DFT results

Q: What does PBEsol give for the (10-11) facet of Nb6Cr7 [#166] (8.3 Å thin film)?
A: The density of states within about 0.2 eV of the Fermi energy is 1.239 states/eV per atom.

Q: What does LDA give for the (001) facet of MnNi2 [#141] (21.5 Å thin film)?
A: The density of states within about 0.2 eV of the Fermi energy is 1.069 states/eV per atom, the spin polarization ratio near the Fermi energy is 37.56 % and the maximum local spin moment is 3.536 Bohr magnetons.